First-principles data

Ra4SrO5 (radium strontium oxide) (I4/m, #87) | DFT-HSE06 | theoretical direct gap Eg,dir 3.301 eV | harmonic mean of the directional hole effective masses 0.872 m_0
In5P2As2Sb (I-4m2) | HISS+SOC | theoretical direct gap Eg,dir 0.621 eV
LiAgGa2S4 (lithium silver gallium sulfide) (I-42m, #121), +2.4% biaxial strain in the (001) plane | evGW0@r2SCAN | theoretical direct gap Eg,dir 2.833 eV
Sc2InN3 (I4/mmm), +0.75% biaxial strain in the (001) plane | GW (G0W0@HSE06) | theoretical direct gap Eg,dir 1.728 eV